HF2⁻-induced rupture of the Ge–Ge bond in the model germanium cluster GeH2(OH)-GeH3 in water with NH4⁺ present (associative alternative to the most favorable pathway found, 1 M etchant as a preformed complex, 3 added explicit waters) was studied in PBE0-D3(BJ)/SMD//B3LYP-D4 (remark: this method missed its lab check; rough, as a constrained structure stands in for a saddle; ωB97M-V's barriers for Ge and SiGe are far above those from measured etch rates), where its Gibbs energy barrier at 25 °C (largest rise from the reactants or any minimum reached first) equals 132.9 kJ/mol.
the Si–H bond-breaking reaction of SiH(SiH3)2–H, a cluster model for Si, with F⁻(aq) (no additional explicit H2O molecules, 1 mol/L etchant, associative route) was studied in PBE0-D3(BJ)/SMD//B3LYP-D4 (remark: this method missed its lab check; rough, as its top isn't a saddle; with so few waters the barrier may be far off), where its Gibbs energy barrier at 25 °C (largest rise from the reactants or any minimum reached first) equals 96.0 kJ/mol and its log10 of the Eyring rate per bond in s⁻¹ (25 °C, 1 mol/L of etchant) equals -4.0.
the oxidation of the Si–H bond of Si(OH)3-H in aqueous H2O2/HCl solution (3 extra explicit H2O, preassociated etchant at 1 mol/L, multistep oxidation) was studied in DLPNO-CCSD(T)/CBS//B3LYP-D4 plus ωB97M-V/SMD solvation (remark: this method missed its lab check), where its Gibbs energy barrier at 25 °C (largest rise from the reactants or any minimum reached first) equals 107.3 kJ/mol and its log10 of the Eyring rate per bond in s⁻¹ (25 °C, 1 mol/L of preassociated etchant) equals -6.0.
the aqueous cleavage of the Si-N bond of SiF3-NHBH2 (a cluster model of SiBN) by water (helped by H3PO4) (3 further explicit waters, etchant at 1 mol/L, associative path) was studied in LC-ωPBE-D3(BJ)/SMD//B3LYP-D4 (remark: this method missed its lab check; ωB97M-V's Si-N barriers are far below those from measured etch rates), where its Gibbs energy barrier at 25 °C (largest rise from the reactants or any minimum reached first) equals 58.9 kJ/mol and its log10 of the Eyring rate per bond in s⁻¹ (25 °C, 1 mol/L of etchant) equals 2.5.
the aqueous cleavage of the Si-Si bond of SiH2(SiH3)-SiH3 (a cluster model of silicon) by OH⁻ (6 further explicit waters, etchant at 1 mol/L, associative path) was studied in LC-ωPBE-D3(BJ)/SMD//B3LYP-D4 (remark: this method missed its lab check), where its Gibbs energy barrier at 25 °C (largest rise from the reactants or any minimum reached first) equals 73.2 kJ/mol and its log10 of the Eyring rate per bond in s⁻¹ (25 °C, 1 mol/L of etchant) equals 0.0.
Within ωB97M-V/SMD//B3LYP-D4, the aqueous cleavage of the Si-O bond of Si(OH)2-O in the ring Si(OH)2O(SiH2O)4 (a cluster model of SiO2) by OH⁻ with N(CH3)4⁺ (3 further explicit waters, etchant at 1 mol/L, its parts already together, associative path) (remark: this method missed its lab check) is found to have a Gibbs energy barrier at 25 °C (largest rise from the reactants or any minimum reached first) of 64.7 kJ/mol and a log10 of the Eyring rate per bond in s⁻¹ (25 °C, 1 mol/L of preassociated etchant) of 1.5.
Within LC-ωPBE-D3(BJ)/SMD//B3LYP-D4, Ge-H scission in the SiGe cluster model GeH2(SiH3)-H by H2O, assisted by NH3, in water (direct mechanism with no adduct intermediate, 3 additional explicit waters, etchant concentration 1 mol/L) (remark: this method missed its lab check; ωB97M-V's barriers for Ge and SiGe are far above those from measured etch rates) is found to have a Gibbs energy barrier at 25 °C (largest rise from the reactants or any minimum reached first) of 145.2 kJ/mol and a log10 of the Eyring rate per bond in s⁻¹ (25 °C, 1 mol/L of etchant) of -12.6.
Within ωB97M-V/C-PCM//B3LYP-D4, the aqueous cleavage of the In-As bond of In(OH)2(H2O)-AsH2 (a cluster model of InAs) by acid hydrolysis with H3O⁺ (3 further explicit waters, etchant at 1 mol/L, hydrolysis) (remark: this method missed its lab check; the metal has fewer neighbors than in many solids, so may react far more easily than its film; the metal may hold too few waters; ωB97M-V's barriers on metals are below measured ones) is found to have a Gibbs energy barrier at 25 °C (largest rise from the reactants or any minimum reached first) of 110.4 kJ/mol and a log10 of the Eyring rate per bond in s⁻¹ (25 °C, 1 mol/L of etchant) of -6.5.